YbPm₃₁N₃₁S (space group P-1, #2) / HSEsol / formation energy per atom: -1.6 eV atom⁻¹
lithium bismuth niobium oxide Li₄BiNb₃O₁₂ (space group R3, #146) / HSE06 / calculated band-gap energy: 3.4 eV
HgNO₃I (space group Pnma, #62) / HSE06 / calculated smallest direct band-gap energy Eg,dir: 3.69 eV / calculated E_gap with SO coupling: 3.65 eV
(110)-oriented In₈SbAs₇ surface (space group F-43m, #216) / r²SCAN+rVV10 / semilocal electron affinity χ = E_vac − EC: 4.87 eV / semi-local DFT ionization potential (IP): 4.96 eV
(-121)-oriented HfRhAl₆Ag₈F₃₂ surface (space group P-1, #2) / r2SCAN (remark: may be polar) / surface energy σ: 0.5 J m⁻²
cesium tantalum telluride Cs₃TaTe₄ (space group Pnma, #62), (210) facet / r²SCAN+rVV10 / surface energy σ: 0.2 J m⁻²
Hf₂CuGe₂Se₆ (space group Pmn2₁, #31) / r²SCAN+D4 / mean atomic volume: 24 Å³/atom
gold aluminum telluride AuAlTe₂ (space group I-42d, #122), (100) facet / r2SCAN / surface energy σ: 0.2 J m⁻²